Calculated properties

diamond-cubic germanium (Fd-3m), point defect Ti(i), with the pure elements as reservoirs by rev-vdW-DF2 with HSE06 band edges (remark: an unsure finite-size correction; a lower state may be missing; not checked against measurements) -> formation energy with the Fermi level at midgap 1.92 eV, most stable charge state with the Fermi level at midgap 1 e